In4Se3S (space group P3m1), neutral In-on-S antisite, 32-atom cell, from the pure elements by r2SCAN+D3(BJ) (remark: doubtful) → formation enthalpy 3.3 eV
t-HfO2, neutral Hf vacancy, 24-atom cell, Hf-rich by DFT-LDA (remark: doubtful: it includes the strain energy of another functional's geometry) → formation enthalpy 17.5 eV
ordered In0.5Al0.5N (space group Cm, monoclinic), neutral Al vacancy (site 2 of 3), 36-atom cell, from the pure elements by GGA-PBEsol → formation enthalpy 9.5 eV
ordered In0.5Al1.5O3 (space group Cm, monoclinic), neutral Al vacancy (site 1 of 3), 30-atom cell, from the pure elements by RPBE (remark: doubtful: it includes the strain energy of another functional's geometry) → formation enthalpy 10.5 eV
ordered Sn0.1Si0.4Ge0.5 (space group Cm, monoclinic), neutral Ge vacancy (site 3 of 5), 30-atom cell, from the pure elements by PET-OMat-S (machine-learned potential) → formation enthalpy 1.0 eV
W4S3Se5 (space group P3m1), neutral W vacancy (site 2 of 4), 36-atom cell, from the pure elements by GGA-PBE (remark: doubtful: it includes the strain energy of another functional's geometry) → formation enthalpy 4.8 eV
CaMg3H8 (space group Immm, orthorhombic), neutral H vacancy (next to 1 Ca, 1 H and 2 Mg), 24-atom cell, from the pure elements by r2SCAN meta-GGA → formation enthalpy 1.4 eV
Ge3Si5 (space group P3m1), neutral Si vacancy (site 4 of 5), 32-atom cell, Si-rich by GGA-PBE → formation enthalpy 2.4 eV
antifluorite Mg2Ge (space group Fm-3m, cubic), neutral Ge vacancy, 24-atom cell, Mg-rich by r2SCAN meta-GGA (remark: doubtful: it includes the strain energy of another functional's geometry) → formation enthalpy 1.8 eV
Si2N2O (space group Cmc21, orthorhombic), neutral Cu interstitial, 30-atom cell, from the pure elements by r2SCAN meta-GGA (remark: doubtful: it includes the strain energy of another functional's geometry) → formation enthalpy 4.3 eV
Ti3CN2 (space group P-3m1, trigonal), neutral Ti vacancy (next to 6 N), 24-atom cell, from the pure elements by PET-OMat-S (machine-learned potential) → formation enthalpy 4.0 eV
ordered ZnS0.6Se0.2Te0.2 (space group Imm2, orthorhombic), neutral Se-on-S antisite (site 2 of 3), 30-atom cell, from the pure elements by PET-OMat-S (machine-learned potential) → formation enthalpy 0.2 eV